Simulation summary

Calculations on Cs4Tc2TeCl10 (space group I4/mmm, #139) with r2SCAN+rVV10 yield a largest atomic moment of 1.92 μB, a magnetisation of 0.00 T and a lead of parallel spins over the best other order of -83 meV per magnetic atom. Calculations on Cr3NiB6 (space group Amm2, #38) with DFT (r2SCAN) yield a density of 5.82 g/cm³, an energy above competing phases of 23 meV/atom, a cohesive energy of 5.55 eV/atom and a states at Fermi level of 0.38 per eV per atom. Calculations on colquiriite-type LiCaVF6 (element: Li) with DFT (r2SCAN) yield a mean binding energy of the Li of 3.83 eV per atom, a mean voltage for removing all the Li of 3.83 V, a swelling with the Li, against the emptied crystal of -1.4 %, an energy above rivals with all the Li removed of -5 meV per atom and a specific energy as a cathode for Li of 485 Wh/kg. With DFT (r2SCAN), we obtain for LaPd2Ga2 (space group P4/nmm, #129) a formation energy of -0.87 eV/atom.